Calculated properties

Q: What does DFT-PBEsol give for a neutral missing Ga atom (V(Ga)) in ordered Ga0.25In0.75Sb [Amm2] (32-atom cell, from the pure elements)?
A: The E_f is 2.0 eV.

Task: estimate the MACE-MPA-0 (machine-learned potential) result for a neutral Te vacancy (site 2 of 3) in WMoSTe3 [P3m1] (24-atom cell, from the pure elements) (remark: doubtful: it includes the strain energy of another functional's geometry).
Answer: E_f 1.9 eV

Task: estimate the DFT-r2SCAN result for neutral C in an interstitial position (C(i)) in aluminum (27-atom cell, from the pure elements) (remark: doubtful: it includes the strain energy of another functional's geometry).
Answer: E_f 1.3 eV

Q: What does PET-MAD-S 1.6 (machine-learned potential) give for a neutral missing N atom (V(N)) in MoRuN2 [P6_3/mmc] (32-atom cell, from the pure elements)?
A: The E_f is 0.2 eV.